First-principles data

At the r2SCAN level, Ti₄Au₄C₃ (R3̄m) shows a formation energy of -0.7 eV atom⁻¹.